Calculated properties

crystal & case & theory & remark & distance from N to the nearest host atom [Å] & coordination number of N \\
\hline
one additional N atom incorporated in an amorphous W$_{2}$N matrix & arithmetic mean over the sampled cells, lowest-energy position & r2SCAN meta-GGA & a learned potential made the glass & 2.07 & 5 \\
one additional N atom incorporated in an amorphous WN matrix & arithmetic mean over the sampled cells, lowest-energy position & r2SCAN meta-GGA & a learned potential made the glass & 2.00 & 4.3 \\